Calculated properties

DFT-r2SCAN run on Nb5Ag (Cmmm, #65) finished: density = 8.890 g/cm³, mean distance to the nearest neighbour = 2.796 Å, lattice constant a = 4.687 Å, lattice constant b = 13.53 Å, lattice constant c = 3.372 Å, mean distance from Ag to its 14 nearest neighbours = 3.052 Å
DFT-PBEsol run on Zr2TaSb (P4/mmm, #123) finished: volume = 20.4 Å³ per atom
PET-OMAD-S (machine-learned potential) run on Al3SbTe2 (I4/mmm, #139) finished: shear modulus (Hill average) = 32.64 GPa, Young's modulus (Hill average) = 83.58 GPa, elastic constant C11 = 100.3 GPa, elastic constant C12 = 52.70 GPa, elastic constant C13 = 35.50 GPa, elastic constant C33 = 123.2 GPa
DFT-PBEsol run on NaPoSeS (I-4m2), 1 + 1 superlattice finished: volume = 24.9 Å³ per atom
HISS run on CdSc2O (R-3m, #166) finished: theoretical band gap = 0.00 eV
PET-OMat-S (machine-learned potential) run on TiRhCu4 (F-43m, #216) finished: bulk modulus = 158 GPa
r²SCAN+rVV10 run on ZrMoSe4 (Cm, #8) finished: density of states within about 0.4 eV of the Fermi level = 0.527 states/eV per atom
DFT-r2SCAN run on TaAg (Cmme, #67) finished: lattice constant a = 3.554 Å, lattice constant b = 4.379 Å, lattice constant c = 9.058 Å, density = 13.61 g/cm³, mean distance to the nearest neighbour = 2.820 Å, mean distance from Ta to its 14 nearest neighbours = 3.032 Å